HgCd4S5 (R3m) by phonons at Γ and the response to a field (r2SCAN+rVV10) => static permittivity, as AMSET was given it 10.9, polar phonon's effective energy 28 meV
Ca2AgTaO6 (P2_1/m) by HSE06 hybrid DFT => complexity factor of the holes in HSE06 3.8, hole mass in HSE06, in the lightest direction 0.62 mₑ, hole mass in HSE06, in the heaviest direction 18.23 mₑ, least vertical distance from the holes' band to the next, near its edge, in HSE06 0.00 eV, assured complexity factor of the holes in HSE06 2.4, assured density-of-states mass of the holes in HSE06 2.41 mₑ
YZr (Pbcm) by r2SCAN meta-GGA => shear modulus 28 GPa, Young's modulus 72 GPa
Ca2YIr4Ge4 (I-42m), (110) surface by r2SCAN meta-GGA (remark: perhaps lowered by a distortion) => surface energy 1.4 J/m2